First-principles data

bond scission in Ta(CH3)3Cl2* to give Ta(CH3)2Cl2* and CH3* on Si-terminated TaSi2(10-12) with a pre-existing H adlayer of 13.8 atoms per nm², 1.53 nm² cell / harmonic transition-state theory on RPBE//rev-vdW-DF2 (remark: the surface itself rearranges; may be too fast, as any rise to the separated fragments isn't counted) / log10 of the reactive sticking coefficient at 300 °C, neglecting site blocking by the layer: -21.9